First-principles data

| compound | symmetry | theory | remark | mean electronic relative permittivity | long-wavelength refractive index (mean over directions) |
|---|---|---|---|---|---|
| Mg2BeHgZn2Te6 | C2 | GGA-PBEsol | doubtful | 8.291 | 2.879 |